r2SCAN shifted to the HSE06 gap+SOC run on BiCO3 (R-3m) finished: refractive index in the long-wavelength limit = 2.40, high-frequency dielectric constant = 5.76, index of refraction n for 589 nm light = 2.76, static electronic birefringence = 0.232, birefringence Δn at 589 nm = 0.716, direct-transition absorption onset at α = 1 × 10⁴ cm⁻¹ = 2.25 eV
r2SCAN+rVV10 run on Tl4I3Br (P2/c) finished: average partial charge on thallium by Bader partitioning = 0.61 e, average partial charge on iodine by Bader partitioning = -0.59 e, average partial charge on bromine by Bader partitioning = -0.68 e
r2SCAN+rVV10 run on CaLa2ZrAs4 (P2/m) finished: formation enthalpy = -1.56 eV per atom
HSE06 hybrid DFT run on K₃Yb(SO₄)₃ (Cc, No. 9) finished: calculated band-gap energy = 4.37 eV